{"compound": "Pb2SnTiO6", "space_group": "Pmm2", "system": "+1.6% biaxial strain in the (001) plane", "method": "DFT-PBE", "effective mass of electrons [m0]": 0.74}
{"compound": "ordered In0.5Ga0.5Se", "space_group": "No. 186", "method": "vdW-DF-cx", "effective mass of electrons [m0]": 0.07}
{"compound": "Se4 Si1 Ti1", "space_group": "No. 3", "method": "LDA+U", "remark": "doubtful: it relaxed to a cell whose proportions differ from the given one's by over 8%", "effective mass of electrons [m0]": 0.88}
{"compound": "Mn1 O1", "space_group": "No. 166", "system": "under biaxial strain of -0.5% in the (0001) plane", "method": "DFT-r2SCAN", "effective mass of electrons [m0]": 0.34}
{"compound": "B2 In1 N2 P1", "space_group": "No. 156", "method": "DFT-r2SCAN", "effective mass of electrons [m0]": 0.23}
{"compound": "Cr1 O1", "space_group": "No. 131", "system": "+1.6% (001) biaxial strain, out-of-plane dimension fixed", "method": "SCAN", "effective mass of electrons [m0]": 0.92}
{"compound": "S8 Sn3 Zr1", "space_group": "No. 166", "method": "r2SCAN+D3(BJ)-ATM", "effective mass of electrons [m0]": 0.44}
{"compound": "Ge1 Si5", "space_group": "No. 12", "method": "DFT-PBEsol", "remark": "doubtful: the gap is so narrow that the bands may be inverted", "effective mass of electrons [m0]": 0.28}
{"compound": "Al1 In1 O6 Sc1 Y1", "space_group": "No. 146", "method": "DFT-PBE", "effective mass of electrons [m0]": 0.46}
{"compound": "ordered Sn0.75Si0.25O2", "space_group": "No. 47", "system": "+2% (010) biaxial strain, out-of-plane dimension fixed", "method": "DFT-PBE", "effective mass of electrons [m0]": 0.16}
{"compound": "Cd4 S1 Se5 Zn2", "space_group": "No. 156", "system": "under biaxial strain of -1.5% in the (0001) plane", "method": "DFT-PBEsol", "effective mass of electrons [m0]": 0.07}
{"compound": "Sc2CoIrO6", "space_group": "C2/m", "method": "DFT-PBE", "remark": "doubtful", "effective mass of electrons [m0]": 2.96}
{"compound": "Na1 Nb1 Se2", "space_group": "No. 194", "system": "under biaxial strain of +1.2% in the (0001) plane", "method": "DFT-r2SCAN", "effective mass of electrons [m0]": 0.58}
{"compound": "Ca1 Cd2 Cl8 Mg1", "space_group": "No. 10", "system": "shear strain of +3.38% between the [010] and [100] directions", "method": "r2SCAN+D3(BJ)", "effective mass of electrons [m0]": 0.49}
{"compound": "Al3 As4 B1", "space_group": "No. 38", "system": "under biaxial strain of +3% in the (100) plane", "method": "GLLB-SC", "effective mass of electrons [m0]": 0.11}
{"compound": "ordered Na0.5Li0.5S", "space_group": "No. 194", "method": "DFT-r2SCAN", "effective mass of electrons [m0]": 0.44}
{"compound": "orthorhombic ZnSiN2", "system": "+1% strain applied along the [100] axis", "method": "DFT-PBE", "effective mass of electrons [m0]": 0.32}
{"compound": "B8 N7 Sb1", "space_group": "No. 42", "method": "vdW-DF-cx", "effective mass of electrons [m0]": 0.36}
{"compound": "La2AlTaO7", "space_group": "Cmmm", "method": "DFT-PBE", "effective mass of electrons [m0]": 0.28}
{"compound": "Al1 As2 In6 P5", "space_group": "No. 160", "system": "under biaxial strain of -1.5% in the (0001) plane", "method": "LAK", "effective mass of electrons [m0]": 0.12}
{"compound": "PbZn5S6", "space_group": "P3m1", "method": "PBE+D3", "effective mass of electrons [m0]": 0.91}
{"compound": "VF2", "space_group": "P42/mnm", "system": "-1% biaxial strain in the (001) plane", "method": "DFT-PBE", "effective mass of electrons [m0]": 0.58}
{"compound": "ordered AlSe0.5S0.5", "space_group": "No. 156", "method": "PBE+D3(BJ)", "effective mass of electrons [m0]": 0.52}
{"compound": "Ge1 Mg4 O8 Si1", "space_group": "No. 156", "method": "DFT-PBE", "effective mass of electrons [m0]": 0.41}
{"compound": "Ba1 O6 Sr1 Zr2", "space_group": "No. 63", "system": "under biaxial strain of -1.6% in the (001) plane", "method": "DFT-PBE", "effective mass of electrons [m0]": 0.59}
{"compound": "AlHf2TaO8", "space_group": "I-4", "method": "SCAN", "effective mass of electrons [m0]": 1.33}
{"compound": "ordered CdSe0.4Te0.6", "space_group": "No. 160", "method": "DFT-r2SCAN", "effective mass of electrons [m0]": 0.09}
{"compound": "Ge1 Mg2 N4 Si1", "space_group": "No. 4", "system": "under biaxial strain of +1% in the (010) plane", "method": "PBE+D3", "effective mass of electrons [m0]": 0.30}
{"compound": "O4 Pb1 S1", "space_group": "No. 31", "method": "PW91", "effective mass of electrons [m0]": 0.79}
{"compound": "sinoite (Si2N2O)", "system": "-1.2% strain applied along the [100] axis", "method": "DFT-PBEsol", "effective mass of electrons [m0]": 0.64}
{"compound": "PbFCl-type SrFBr", "method": "DFT-r2SCAN", "effective mass of electrons [m0]": 0.52}
{"compound": "Al3 As7 Ga4", "space_group": "No. 160", "system": "R3m site ordering, fraction of unlike pairs = 14%", "method": "LAK", "effective mass of electrons [m0]": 0.14}